{"compound": "gas-phase reaction SnCl3(NHMe) → SnHCl3 + HN=CH2", "method": "transition-state theory on CCSD(T)//PBE0-D3(BJ)", "remark": "not checked against measurements", "log10 k_uni (s⁻¹) in the high-pressure limit at 200 °C": -16.3, "log10 k_uni (s⁻¹) in the high-pressure limit at 300 °C": -11.2, "log10 k_uni (s⁻¹) in the high-pressure limit at 400 °C": -7.6}
{"compound": "gas-phase reaction NbH(NMe2)4 → Nb(NMe2)3 + HNMe2", "method": "transition-state theory on ωB97M-V//PBE0-D3(BJ)", "remark": "not checked against measurements; the saddle lies below the separated products; the products need a change of spin", "log10 k_uni (s⁻¹) in the high-pressure limit at 200 °C": -4.0, "log10 k_uni (s⁻¹) in the high-pressure limit at 300 °C": -1.0, "log10 k_uni (s⁻¹) in the high-pressure limit at 400 °C": 1.1}